At the DFT-PBEsol level, F interstitial at the (111) twin boundary in MnP-type NiSi (areal solute density 1/1.14 nm⁻²) (remark: not checked against measurements) shows an energy of the solute at its most stable segregation site minus that at an interstitial site in bulk NiSi of -1.52 eV.